Hf4Co7Ge6 [Im-3m], Ta_Hf center, 1-in-8 replacement
functional: PBEsol
substitution energy: 1.29 eV

Mg2SiO4 [Cmc21], Se_Mg center (6-fold site), 1-in-20 replacement
functional: PET-OMAD-S (machine-learned potential)
substitution energy: 7.80 eV